Q: What does r²SCAN give for Nb₃Mo₂Si₃ (niobium molybdenum silicide) (P6₃/mcm)?
A: The atomic volume is 15 Å³ per atom.

Q: What does TASK give for ZrNF (P2₁/c)?
A: The calculated TASK band gap indirectness (E_dir − Eg) is 0.43 eV.

Q: What does HSE06 give for NaSnN (sodium tin nitride) (P6₃mc)?
A: The calculated direct band gap is 2.25 eV.

Task: estimate the GGA-PBE result for KAuGe (P63/mmc).
Answer: ΔEf -0.2 eV atom⁻¹

Task: estimate the r²SCAN result for LaMo₃B₃ (lanthanum molybdenum boride) (Pm3̄n).
Answer: volumetric mass density 6.96 g/cm^3, energy relative to the most stable decomposition products 605 meV/atom, crystal binding energy relative to isolated atoms 5.47 eV atom⁻¹ and DOS at EF 0.67 per eV per atom

Task: estimate the GGA-PBE result for the (001) face of LiBa₂Pt₂ intermetallic (Immm).
Answer: work function φ 2.1 eV

Task: estimate the HSE06 result for K₃SbSe₄ (Cmc2₁).
Answer: calculated direct band gap 2.39 eV

Q: What does r²SCAN give for CuGa (P4/mmm)?
A: The atomic volume is 13 Å³ per atom.